First-principles data

Cd2ZnSeTe2 (space group I-4m2, tetragonal), lattice parameters set to Hg2ZnSeTe2 values
functional: LAK
calculated Eg (direct): 1.075 eV

ordered Cd0.2Hg0.4Zn0.4Se (space group R3m, rhombohedral), lattice parameters set to CdHg2Zn2S5 values
functional: MS2
calculated Eg (direct): 0.244 eV

ordered Rb0.5K1.5NaSb (space group P3m1, trigonal)
functional: r²SCAN
calculated Eg (direct): 0.813 eV

LaGaSe2 (space group P21, monoclinic), at a pressure of 4 GPa
functional: TASK
calculated Eg (direct): 1.251 eV

ordered Cs1.5Rb0.5LiP (space group Pm, monoclinic), +3% strain along the [100] axis, no transverse cell relaxation
functional: r2SCAN+D3(BJ)-ATM
calculated Eg (direct): 1.329 eV

ordered Mg0.75Zn0.25O (space group P3m1, trigonal)
functional: HSEsol
calculated Eg (direct): 3.743 eV

Sr2CaPbTe4 (space group P2/m, monoclinic), uniaxial [001] strain of +1.5%
functional: RS-DDH
calculated Eg (direct): 2.907 eV

Rb2LiSb (space group F-43m, cubic)
functional: vdW-DF-cx
calculated Eg (direct): 1.031 eV